PBEsol predicts that Fe [Fm-3m] (remark: doubtful) has a net moment of 0.49 μB per atom. Measurements on Fe (Im-3m) find a saturation moment per atom of 2.218 μB (0 K).

PET-MAD-S 1.6 (machine-learned potential) gives Ta2P [I4/mcm] an energy of formation of -0.67 eV per atom.